PBEsol on HSE06 geometries gives B_N–N_B in h-boron nitride (at the measured lattice, charge +1, spin 1/2, about Cs symmetry, nucleus: B with 3 N at 1.39 to 1.55 Å, 2.45 Å from the atom with the most spin) an isotropic hyperfine parameter a for ¹¹B of -6.58 MHz, an A_dip(¹¹B) (A∥ = A_iso + 2A_dip) of -1.10 MHz, an e²qQ/h for ¹¹B of 3.07 MHz and a N↑ − N↓ in the atom's Voronoi cell of 0.012 electrons. rev-vdW-DF2 predicts that the reaction Ru(C6H6)(tmm)(g) + 10 HCHO(g) → Ru(s) + 5 C2H2(g) + 10 CO(g) + 11 H2(g) (tmm: trimethylenemethane) (remark: this method missed its lab check, putting depositions too far uphill) has an electronic contribution to the reaction energy of 14.41 eV, a free energy change of the reaction at 200 °C, 1 bar of each gas of 2.19 eV, a free energy change of the reaction at 300 °C, 1 bar of each gas of 0.13 eV and a free energy change of the reaction at 400 °C, 1 bar of each gas of -1.96 eV.